DFT results

## β-Si$_{3}$N$_{4}$, Fe substituting for Si (Fe$_{\mathrm{Si}}$), charge -1, spin 5/2, about Cs symmetry, nucleus: Si with 4 N at 1.68 to 1.75 Å, 3.05 Å from the atom with the most spin, mean of 2 alike
DFT-HSE06 results
remark: the isotropic part lacks core polarization
weakest principal silicon-29 hyperfine coupling: -2.31 MHz
²⁹Si principal hyperfine coupling constant (intermediate in magnitude): -2.67 MHz
largest-magnitude principal value of the ²⁹Si hyperfine tensor: -4.23 MHz

## diamond cubic Si (space group Fd-3m), Ta on Si's site, charge 0, spin 1/2, about D2d symmetry, nucleus: Si with 4 Si at 2.35 to 2.36 Å, 5.98 Å from the atom with the most spin, mean of 8 alike
DFT-HSE06 results
remark: the isotropic part lacks core polarization
weakest principal silicon-29 hyperfine coupling: -0.67 MHz
²⁹Si principal hyperfine coupling constant (intermediate in magnitude): -0.76 MHz
largest-magnitude principal value of the ²⁹Si hyperfine tensor: -1.48 MHz

## quartz (SiO$_{2}$) (space group P3$_{2}$21), Al substituting for Si (Al$_{\mathrm{Si}}$), charge 0, spin 1/2, about C1 symmetry, nucleus: Si with 4 O at 1.59 to 1.67 Å, 1.67 Å from the atom with the most spin
DFT-HSE06 results
remark: HSE06, which gave the structure, may spread the hole too far; the isotropic part lacks core polarization
weakest principal silicon-29 hyperfine coupling: 28.5 MHz
²⁹Si principal hyperfine coupling constant (intermediate in magnitude): 30.3 MHz
largest-magnitude principal value of the ²⁹Si hyperfine tensor: 31.5 MHz